- tungsten monocarbide (space group P6̄m2), substitutional vanadium impurity at the tungsten site, rich limits set by the pure elements or spontaneous vacancies, ignoring other compounds: RPBE on r2SCAN geometries (remark: not checked against measurements) dissolution energy of V from bulk V (W-rich) 0.10 eV, dissolution energy of V from bulk V (C-rich) -0.31 eV
- Br-modified (100) Si (2×1 reconstruction, starting termination of one H per dimer atom, 3.4 Br-for-H substitutions per nm²), recoil ejection of SiBr from the surface, kick along the outward normal to the group SiBr as a whole, which has 3 Si-Si bonds to the surface and whose Si lies 2.07 Å below the highest atom, 1.18 nm² cell at 0 K: HSE06 on r2SCAN geometries (remark: the same calculation in r2SCAN missed its lab check on differences between elements' cohesive energies) neutral SiBr removal energy at frozen geometry 6.47 eV